scandium sulfide (Sc2S3) (space group Fddd, orthorhombic), Cu_Sc center (site 2 of 2), substitution level 1/16; DFT (r2SCAN); lattice parameter a: 7.353 angstrom; length of lattice vector b: 10.43 angstrom; lattice parameter c: 22.06 angstrom; ⟨d_NN⟩ (dopant site, 6-fold coordination): 2.521 angstrom; change in average atomic volume: -0.996 %
gallium aluminum phosphide (GaAl2P3) (space group P3m1, trigonal); DFT (r2SCAN); lattice parameter a: 3.865 angstrom; lattice parameter c: 9.463 angstrom
CoPdNi6 intermetallic (space group Cmmm, orthorhombic); DFT (r2SCAN); lattice parameter a: 5.027 angstrom; length of lattice vector b: 7.053 angstrom; lattice parameter c: 5.052 angstrom
barium silicide (BaSi2) (space group P4332, cubic), Cd_Si center, with 12.5% cadmium; DFT (r2SCAN); lattice parameter a: 6.834 angstrom; ⟨d_NN⟩ (dopant site, 3-fold coordination): 2.639 angstrom; change in average atomic volume: 4.148 %
TiTaAlC (space group P-6m2); DFT (r2SCAN); lattice parameter a: 3.055 angstrom; lattice parameter c: 13.85 angstrom
Ca2Rh4GaSn3 intermetallic (space group C222, orthorhombic); DFT (r2SCAN); lattice parameter a: 6.209 angstrom; length of lattice vector b: 6.210 angstrom; lattice parameter c: 10.66 angstrom
CuAsSe2 (space group Pnma, orthorhombic), Mn_Cu center, with 25% manganese; r2SCAN+D3(BJ); lattice parameter a: 6.156 angstrom; length of lattice vector b: 3.979 angstrom; lattice parameter c: 14.69 angstrom; ⟨d_NN⟩ (dopant site, 4-fold coordination): 2.503 angstrom; change in average atomic volume: 3.872 %
BaBi4O6Br2 (space group I4/mmm, tetragonal); r2SCAN+D3(BJ); lattice parameter a: 3.965 angstrom; lattice parameter c: 32.48 angstrom
Hf3ZrS2Se6 (space group P1, triclinic); r2SCAN+D3(BJ); lattice parameter a: 6.149 angstrom; length of lattice vector b: 7.457 angstrom; lattice parameter c: 7.458 angstrom
AgAu3In8 intermetallic (space group P422, tetragonal); DFT (PBEsol) (remark: doubtful: the k-mesh, or the interpolation on it, may be too coarse); lattice parameter a: 6.752 angstrom; lattice parameter c: 5.705 angstrom
La5Ru3Ga2 intermetallic (space group I213, cubic); DFT (r2SCAN); lattice parameter a: 9.898 angstrom
copper iron cobalt germanide (CuFeCoGe2) (space group Pmma, orthorhombic); DFT (PBEsol); lattice parameter a: 4.893 angstrom; length of lattice vector b: 3.856 angstrom; lattice parameter c: 6.587 angstrom; density: 8.647 g cm⁻³; mean NN distance: 2.373 angstrom; average distance between Ge and its 6 nearest neighbours: 2.423 angstrom
Sc4IrPd3 intermetallic (space group P4/mmm, tetragonal); DFT (r2SCAN); lattice parameter a: 3.209 angstrom; lattice parameter c: 13.60 angstrom
Ca2Pd3AgSb4 (space group C222), Li substituting for Pd (5-fold site), 1 in 9; DFT (r2SCAN); lattice parameter a: 6.396 angstrom; length of lattice vector b: 6.388 angstrom; lattice parameter c: 11.33 angstrom; ⟨d_NN⟩ (dopant site, 5-fold coordination): 2.708 angstrom; change in average atomic volume: 0.260 %
magnesium cadmium zinc oxide (MgCdZnO3) (space group C2/m, monoclinic), Ag_Mg center, substitution level 1/6; DFT (r2SCAN); lattice parameter a: 14.19 angstrom; length of lattice vector b: 3.073 angstrom; lattice parameter c: 6.223 angstrom; ⟨d_NN⟩ (dopant site, 6-fold coordination): 2.339 angstrom; change in average atomic volume: 2.034 %
MgO (space group Fm-3m), Ga substituting for Mg, 3.7% Ga; DFT (r2SCAN); lattice parameter a: 4.212 angstrom; ⟨d_NN⟩ (dopant site, 6-fold coordination): 2.183 angstrom; change in average atomic volume: 1.235 %